DFT results

Crystal & Case & Functional & Remark & Result \\
\hline
silicon nitride & N primary knock-on atom (PKA), β-Si$_3$N$_4$ structure, PKA off the threefold axes with 3 Si neighbors, 182-atom supercell, 0 K, recoil away from one neighbor at ~3° to that bond axis, 54° from the direction to a bonded neighbor, 93° from the c axis, impact parameter 0.2 Å with the N atom 4.2 Å ahead & r2SCAN molecular dynamics & not checked against measurements & threshold displacement energy for any permanent damage 19.7 eV; threshold displacement energy for Frenkel pair formation (not necessarily involving the struck atom) 19.7 eV \\
one Ne atom on free-standing monolayer h-BN with a triangular nine-atom hole (six B and three N) whose 9 rim atoms each carry one H & physisorbed configuration & r2SCAN+rVV10 & - & distance to the membrane center plane 1.34 Å; in-plane offset d$_∥$ relative to the defect center 0.85 Å; q$_{Bader}$(Ne) -0.01 e; nearest-neighbor distance from guest Ne to sheet H 2.59 Å; nearest-neighbor distance from guest Ne to sheet N 3.24 Å; maximum displacement of the membrane atoms 0.02 Å \\
cyclo[C(CHCH$_3$)CHCH(O)CHCH]* → cyclo[C(CCH$_3$)CHCH(O)CHCH]* + H* on Ru(10-11) & - & RPBE//rev-vdW-DF2 & - & E$_{TS}$ − E$_{IS}$, with the adsorbed reactant as initial state 0.45 eV \\
amorphous InGaZnO4 (cooled at 3 K/ps) & O atom (bonded to 1 In, 2 Ga and 1 Zn; 2.99 Å from the defect) at an O vacancy holding one H (charge -1; as H on metal; the missing O was bonded to 3 In; nearest metals In at 1.9 Å, In at 1.9 Å, In at 2.0 Å, Zn at 2.9 Å and Ga at 3.5 Å) & LAK on r2SCAN geometries & such values missed their lab check; a learned potential made the glass; metals trap two of the electrons, and in HSE06 such forms are almost never as stable as charge +1; includes a lasting rearrangement of the glass & ¹⁷O QCC (C_Q) -2.06 MHz \\
O$_2$ molecule at an interstitial site in amorphous InGaZnO with an In:Ga:Zn ratio of 2:1:1 & next to a cavity, relaxed structure at charge 0: triplet O$_2$ bound to In through one O at 2.43 Å, second O not metal-bound & HISS & a learned potential made the glass; not checked against measurements, and a related check on crystals missed; one site in one model & E$_c$ − ε(2-/0) 0.97 eV; E$_c$ − ε(-/0) 1.34 eV; E$_c$ − ε(2-/-) 0.60 eV \\
Ge(100)-(2×1) with two H atoms per dimer, one at each end & surface Ge atom (bonded to 3 Ge, and to Hf of the adsorbate; 0.2 Å above the adsorbate-free surface's top heavy atom) beside the adsorbed product of the step Ge-H* + Hf(NEtMe)4 → Ge-Hf(NEtMe)3* + HNEtMe, adsorption density 0.78 nm⁻² & PBEsol ΔSCF on r2SCAN+rVV10 geometries & its lab check passed, but had no case like this; a 3p hole stands in for the 3d one; the product may have lower forms & Ge 3d5/2 core-level binding energy (CLBE, from the surface's pre-adsorption vacuum level, aligned to one measured peak) 33.36 eV; germanium 3d5/2 core-electron binding energy shift (ΔCEBE) from the same level in the substrate -0.35 eV \\
gaseous RhS2⁻ & singlet, anion of: rhodium disulfide & PBE0-D3(BJ)//ωB97X-D3(BJ) & a ground state's spin is unsure; lacks the spin-orbit correction & E(triplet) − E(singlet) 0.03 eV; quintet energy relative to the singlet without ZPE or thermal corrections 0.43 eV \\
gas-phase dissociative electron attachment e⁻ + Si(CH2SiMe3)(OMe)3 → Si(CH2SiMe3)(OMe)2⁻ + OCH3 & - & B2GP-PLYP-D3(BJ)//ωB97X-D3(BJ) & not checked against measurements & thermochemical onset at 0 K 4.03 eV \\
the aqueous cleavage of the Si-N bond of Si(NH2)3-NHSi(NH2)3 (a cluster model of silicon nitride) by water & 3 further explicit waters, in pure water, associative path & ωB97M-V/SMD//B3LYP-D4 & this method missed its lab check & G(reactant complex) − G(separated reactants) at 25 °C 5.4 kJ/mol; ΔG$_{TS1}$ relative to the sum of the isolated reactants (Si–O bond making, T = 25 °C) 72.1 kJ/mol; ΔG of the first intermediate (adduct) vs. separated reactants at 25 °C -6.5 kJ/mol; TS2 free energy vs. free reactants (2 H transfers, 25 °C) 30.7 kJ/mol; free energy of intermediate 2 (an adduct) with respect to the isolated reactants at 25 °C 9.1 kJ/mol; Gibbs free energy of TS3 (Si-N bond cleavage) relative to the separated reactants at 25 °C 25.5 kJ/mol \\
non-crystalline Ga-Zn oxide of metal composition Ga:Zn = 1:2 & Zn atom (bonded to 5 O; 2.32 Å from the defect) at interstitial H (charge +1; as a hydroxyl; nearest metals Zn at 2.3 Å, Zn at 2.4 Å, Ga at 2.5 Å, Zn at 2.5 Å and Zn at 2.6 Å) & DFT-r2SCAN & not checked against measurements; a learned potential made the glass; without the cell's charged background, about 0.2 eV higher per unit of positive charge; with the core hole its sign may differ & Zn 1s BE shift (initial state only) vs. mean Zn BE of the defect-free film -0.20 eV; Zn 1s BE shift (initial state only, same atom, defective minus pristine) 0.32 eV \\
amorphous phase of In-Ga-Zn-O with 1:4:1 cation stoichiometry & Ga atom (bonded to 4 O and 1 H; to 4 O without the defect; 1.55 Å from the defect) at an O vacancy holding two H (charge +2; as one H on metal and a hydroxyl; the missing O was bonded to 1 In and 2 Ga; nearest metals Ga at 1.6 Å, Ga at 2.0 Å, In at 2.6 Å, Ga at 3.2 Å and Ga at 3.3 Å) & DFT-r2SCAN & such values missed their lab check; a learned potential made the glass & C_Q(⁷¹Ga) 16.1 MHz; asymmetry parameter η of the electric field gradient tensor 0.52 \\
amorphous In-Zn oxide (In:Zn = 1:1) & In atom (neighbours O at 2.11, 2.12, 2.15, 2.19, 2.24 and 2.36 Å; nearest metal In at 3.12 Å; 2.94 Å from the defect) at interstitial H (charge +1; as a hydroxyl; nearest metals Zn at 2.5 Å, Zn at 2.5 Å, In at 2.8 Å, In at 2.9 Å and In at 3.1 Å) & HSE06 on r2SCAN geometries & such values missed their lab check, which had only other elements; a learned potential made the glass & ¹¹⁵In quadrupole coupling C_Q (eQV_zz/h) 69 MHz; asymmetry parameter η of the electric field gradient tensor 0.49 \\